rock salt LaAs, +4.5% (001) biaxial strain by SevenNet-l3i5 (machine-learned potential) => lowest Γ-point phonon frequency excluding acoustic modes (imaginary reported as negative) 41.79 cm^-1